Computed values

| Crystal | System | Theory | Remark | Result |
|---|---|---|---|---|
| S at the Σ3 (111)[1-10] symmetric tilt grain boundary in fcc Cu | one solute atom per 0.66 nm² | PBEsol | only its sign in r2SCAN was checked against measurements | ΔW_sep per solute atom (Rice-Wang), solute at the most stable site of either fracture surface, negative for embrittlement -1.95 eV |
| indium solute at the Σ5 (210)[001] coincidence-site-lattice symmetric tilt boundary in bcc molybdenum | one solute per 0.89 nm² of boundary area | RPBE | only its sign in r2SCAN was checked against measurements | effect of solute on work of separation, per solute atom, Rice-Wang (positive = cohesion-enhancing, negative = embrittling), without solute rearrangement to other surface sites -1.11 eV |